When perovskite F3KZn is calculated with GGA-PBEsol, the lowest optical phonon frequency at Γ (imaginary shown as negative) is 119.5 1/cm. When tetragonal BaF5Y in P4/mmm is calculated with r²SCAN, the lowest optical phonon frequency at Γ (imaginary shown as negative) is 94.58 1/cm, the ⟨ε_∞⟩ is 2.548, the long-wavelength index of refraction (isotropic average) is 1.596 and the linear birefringence (e-ray index minus o-ray index) is -0.025. We ran r²SCAN on HgZn2Se3 in Imm2 and found that its lowest optical phonon frequency at Γ (imaginary shown as negative) is 32.22 1/cm, its orientation-averaged phonon thermal conductivity at 300 K is 2.622 W m-1 K-1 and its average lattice thermal conductivity of the isotopically pure crystal at 300 K is 2.649 W m-1 K-1. When Hf2SnS3Se3 in P3m1 is calculated with rVV10, the lowest optical phonon frequency at Γ (imaginary shown as negative) is 18.72 1/cm.